{"formula": "ordered Ga₀.₅Al₀.₅Sb", "sg": "P-4m2, #115", "case": "interstitial Ti atom (Tiᵢ), ordered alloy", "xc": "r2SCAN+rVV10 with HSE06 band edges", "remark": "a lower state may be missing; a charge may not be stable", "zero phonon line (electron capture at charge +2) [eV]": 0.91, "relaxation energy (electron capture at charge +2) [eV]": 0.06, "emission width at 300 K (electron capture at charge +2) [eV]": 0.13}
{"formula": "supported Mo_6 cluster on 1L SnS₂ (1T polytype)", "case": "most favorable adsorption geometry found, cluster unreacted with the surface", "xc": "PBEsol", "remark": "the same calculation in r2SCAN+rVV10 missed its lab check; rests on an intact structure that is metastable against reacting with the surface; the program warned about an electronic state", "binding energy per atom against isolated adatoms (positive if bound) [eV]": -0.47}
{"formula": "bare Al(111)", "case": "ordered monolayer of the phosphonic acid C4H11O3P (R-PO(OH)2 → RPO3H* + ½ H2, R = butyl)", "xc": "BEEF-vdW on rev-vdW-DF2 geometries", "remark": "this kind of calculation missed its lab check", "packing density with the lowest energy per molecule (out of 3.63, 4.15 and 4.84) [molecules/nm²]": 4.15}
{"formula": "the reaction Ru(PhEt)(chd)* → Ru(cyclo[CH2CHCHCHCHCH])(PhEt)* + H* on Ru(10-15)", "case": "PhEt: ethylbenzene, chd: 1,3-cyclohexadiene", "xc": "harmonic transition-state theory on RPBE//rev-vdW-DF2", "remark": "an adsorbate's ring lies on the surface, and has nearly left its metal", "log10 of the backward rate constant in s⁻¹ (300 °C, per site at unit coverages)": 9.1}